{"compound": "amorphous GaZnO_x (Ga/Zn = 1/2)", "system": "Zn atom (bonded to 4 O; 2.66 Å from the defect) at interstitial H (charge +1; as a hydroxyl; nearest metals Zn at 2.4 Å, Ga at 2.4 Å, Zn at 2.5 Å, Zn at 2.7 Å and Ga at 2.9 Å)", "method": "r²SCAN", "remark": "not checked against measurements; a learned potential made the glass; without the cell's charged background, about 0.2 eV higher per unit of positive charge; with the core hole its sign may differ", "ΔE_B(Zn 1s, initial state) with respect to the pristine-film Zn average [eV]": 0.32, "initial-state chemical shift of the Zn 1s XPS binding energy from the same atom's defect-free value [eV]": -0.15}